Calculated properties

According to PET-OMat-S (machine-learned potential), ZrNb3Fe (R3m) has an elastic stiffness coefficient c44 of 47.76 GPa, a ν_VRH of 0.382, an isotropic aggregate VP of 4.818 km s⁻¹, a transverse acoustic velocity vT in polycrystalline form of 2.105 km s⁻¹ and a θD^el of 273.2 K. At the SevenNet-l3i5 (machine-learned potential) level, Co2PdPt2Mn (#99) shows an elastic stiffness coefficient c44 of 83.09 GPa, a ν_VRH of 0.360, an isotropic aggregate VP of 4.663 km s⁻¹, a transverse acoustic velocity vT in polycrystalline form of 2.179 km s⁻¹ and a θD^el of 308.9 K. At the PET-OMAD-S (machine-learned potential) level, HgPd5 (#123) shows an elastic stiffness coefficient c44 of 76.58 GPa, a ν_VRH of 0.380, an isotropic aggregate VP of 4.215 km s⁻¹, a transverse acoustic velocity vT in polycrystalline form of 1.853 km s⁻¹ and a θD^el of 250.7 K. According to HSE, Sn3Pu (#221) (remark: not the ground state) has an elastic stiffness coefficient c44 of 43.19 GPa, a highest spin magnetic moment among all atomic sites of 5.182 μ_B, a ν_VRH of 0.292, an isotropic aggregate VP of 3.292 km s⁻¹, a transverse acoustic velocity vT in polycrystalline form of 1.784 km s⁻¹ and a θD^el of 201.8 K. At the EAM (force field) level, NiPd2Ta (#139) (remark: doubtful: it relaxed to a cell whose proportions differ from the given one's by over 8%) shows an elastic stiffness coefficient c44 of 58.43 GPa, a ν_VRH of 0.420, an isotropic aggregate VP of 4.510 km s⁻¹, a transverse acoustic velocity vT in polycrystalline form of 1.676 km s⁻¹ and a θD^el of 231.4 K. At the MACE-MPA-0+D3(BJ) (machine-learned potential) level, NaSrSbCl6 (P312) shows an elastic stiffness coefficient c44 of 9.03 GPa, a ν_VRH of 0.310, an isotropic aggregate VP of 3.263 km s⁻¹, a transverse acoustic velocity vT in polycrystalline form of 1.713 km s⁻¹ and a θD^el of 185.3 K. At the SevenNet-0 (machine-learned potential) level, La2MnIr3As4 (P-4m2) shows an elastic stiffness coefficient c44 of 15.24 GPa, a ν_VRH of 0.424, an isotropic aggregate VP of 3.507 km s⁻¹, a transverse acoustic velocity vT in polycrystalline form of 1.274 km s⁻¹ and a θD^el of 160.9 K. At the PET-OMat-S (machine-learned potential) level, Ba2Fe2O5 (P4/mmm) (remark: not the ground state) shows an elastic stiffness coefficient c44 of 57.60 GPa, a ν_VRH of 0.297, an isotropic aggregate VP of 5.606 km s⁻¹, a transverse acoustic velocity vT in polycrystalline form of 3.013 km s⁻¹ and a θD^el of 406.5 K.